With a dielectric-dependent hybrid with spin–orbit coupling, we obtain for β-Al₀.₂₅Ga₁.₇₅O₃/β-Al₀.₇₅In₀.₂₅GaO₃, pseudomorphic on β-Al₀.₂₅Ga₁.₇₅O₃(2̄01) (remark: this method failed a lab check: barrier for holes) a VBO (β-Al₀.₂₅Ga₁.₇₅O₃ relative to β-Al₀.₇₅In₀.₂₅GaO₃) of -0.0737 eV.
Calculations on cubic Fe(110)/hexagonal AlN(101̄0) with r2SCAN+rVV10 yield a shortest distance across the interface of 1.96 Å and an interface dipole Δ of 1.11 eV.
With r2SCAN+rVV10, we obtain for Fm-3m NbN(100) on Pmmn CuTe(001), fit 2 a work of separation of 1.02 J m⁻², a shortest distance across the interface of 2.99 Å and a work function difference (NbN minus CuTe) of -1.41 eV.
With r2SCAN+rVV10, we obtain for Pmc21 AlInN2(110) [wurtzite (10-10)] on P21/c HfO2(10-1) a work of separation of 2.43 J m⁻², a shortest distance across the interface of 1.81 Å and an interface dipole Δ of -0.500 eV.
With GGA-PBEsol, we obtain for Ba₂BN₂F (R3̄m) an elastic shear modulus of 10 GPa and an elastic modulus (E) of 29 GPa.
With r2SCAN+rVV10, we obtain for cubic NaBr(110)/orthorhombic ScAlN₂(010) [wurtzite (10-10)] a work of separation of 0.984 J m⁻², a shortest distance across the interface of 2.32 Å and an interface dipole Δ of -0.346 eV.
With GGA-PBEsol, we obtain for ordered Ir₂ZnGa₀.₅Al₀.₅ (P4/mmm) a bulk modulus K of 245 GPa.
Calculations on monolayer PtTeSe stacked on monolayer MoSSe with r2SCAN+rVV10 with HSE06 band edges yield a CBO (PtTeSe relative to MoSSe) of -0.804 eV.
With r²SCAN, we obtain for MnNb₃N₃ (Pm3̄m) a cell volume per atom of 11.7 Å3/atom.
With r2SCAN+rVV10, we obtain for orthorhombic Ru₅Si₃(110)/trigonal Mg₃Sb₂(0001) a shortest distance across the interface of 2.56 Å and an interface dipole Δ of 1.55 eV.
With r2SCAN+rVV10 with HSE06 band edges, we obtain for a cubic ZnTe(110)/cubic ScPdSb(110) junction a VBO (ZnTe relative to ScPdSb) of -1.43 eV and a CBO (ZnTe relative to ScPdSb) of 0.205 eV.
With r2SCAN+rVV10 with HSE06 band edges, we obtain for a tetragonal IrO₂(100) contact on cubic GaN(110) (remark: this method failed a lab check: a barrier's change between two metals on one substrate) a φ_Bn of 1.48 eV and a φ_Bp of 1.52 eV.
Calculations on amorphous AlN on GaN with r²SCAN (remark: a learned potential made the glass) yield a density of the dielectric of 2.82 g cm⁻³ and a high-frequency dielectric constant of the insulator of 4.18.
With r²SCAN, we obtain for Mg₃S₄ (P3̄m1) a r2SCAN-calculated ε_inf of 5.08.
With r²SCAN, we obtain for Ti₃VC₄ (R3̄m) a cell volume per atom of 9.8 Å3/atom.
With GGA-PBEsol, we obtain for the (211) surface of LaErIr2 (P4/mmm) a γ_surf of 1.35 J m⁻².
Calculations on a Cr(110)/Ta₂O₅(100) stack with r2SCAN+rVV10 yield an equilibrium interfacial distance d_0 of 1.66 Å.
Calculations on Na₂FeAlO₄ (P4₁) with r2SCAN+U, for one domain at 0 K yield a magnitude of d_33 along [001] of 0.0 pC/N.
With r²SCAN, we obtain for Ta3Co (P4/mmm) a ΔH_f of -0.06 eV atom⁻¹.
Calculations on tetragonal MoO₂(100)/tetragonal ZrO₂(001), fit 2 with r2SCAN+rVV10 (remark: this method failed a lab check: work of separation) yield a work of separation of 1.74 J m⁻².
With HSE06 with spin–orbit coupling, we obtain for Si/Ge₀.₉₆₈₇₅Sn₀.₀₃₁₂₅, pseudomorphic on Si₀.₉₅Ge₀.₀₅(001) a CBO (Ge₀.₉₆₈₇₅Sn₀.₀₃₁₂₅ relative to Si) of 0.409 eV, a VBO (Si relative to Ge₀.₉₆₈₇₅Sn₀.₀₃₁₂₅) of -1.10 eV, a computed E_g(Si) of 1.09 eV and a computed E_g(Ge₀.₉₆₈₇₅Sn₀.₀₃₁₂₅) of 0.395 eV.
With r2SCAN+rVV10 with HSE06 band edges, we obtain for monolayer GeI₂ stacked on monolayer PtSe₂ a CBO (GeI₂ relative to PtSe₂) of 0.484 eV.
With r2SCAN+rVV10 with HSE06 band edges, we obtain for 1L GaSe contacted by Pb(111) (remark: this method failed a lab check: a barrier's change between two contacts, against spectra) a φ_Bn of 0.590 eV and a φ_Bp of 2.40 eV.
With r2SCAN+rVV10 with HSE06 band edges, we obtain for a SiO₂(001) (P4₁2₁2)/tetragonal Ba₂OTe(001) junction a VBO (SiO₂ relative to Ba₂OTe) of -3.59 eV and a CBO (SiO₂ relative to Ba₂OTe) of 1.55 eV.